First-principles data

[r²SCAN] copper scandium sulfide CuSc5S8 (F-43m) (remark: without LO-TO splitting): highest-frequency Γ mode without LO–TO splitting = 380 1/cm
[r²SCAN] Cs2MnFe(CN)6 (Fm-3m): G-modulus = 14 GPa, elastic modulus = 39 GPa
[r²SCAN] Sc2Ni2Cd3 intermetallic (Cmmm), (010) slab, nonmagnetic calculation: work function = 3.8 eV
[DD-r2SCANH with spin-orbit coupling] lithium iodide LiI (P63/mmc): calculated energy band gap = 6.2 eV [expt.: LiI (Fm-3m): band gap 6.0 eV]
[Boltzmann equation in r2SCAN+U] U3O7F (Amm2) (remark: without scattering by spins): lattice thermal conductivity anisotropy κ_max/κ_min at 300 K (r2SCAN+U, BTE) = 2.76, smallest principal value of the lattice thermal conductivity tensor at 300 K from the Boltzmann transport equation with r²SCAN+U = 4.41 W/m·K, κl,avg at T = 300 K from r²SCAN+U = 7.29 W/m·K
[r2SCAN+D4] BiGeTe3 (R-3): G-modulus = 13 GPa, elastic modulus = 32 GPa
[r2SCAN+rVV10] yttrium zinc telluride Y4ZnTe3 (Cmmm): principal plasma energy ratio ħω_p,mid/ħω_p,max = 0.94, solar absorptance of a flat surface = 57 %, daylight transmittance at a film thickness of 10 nm = 55 %, quasi-static Q_LSPR (−ε1/ε2) at 633 nm = 0.00, reflectivity at 633 nm = 34 %, polarization contrast in reflectance at 633 nm = 3 points
[r²SCAN] gallium hafnium nitride GaHf3N2 (P63/mmc): root-mean-square band velocity at EF = 3.76 10⁵ m/s, a-axis plasma frequency = 3.28 eV, plasma frequency for light polarized along b = 3.28 eV, intraband plasma frequency for c-axis polarisation = 2.78 eV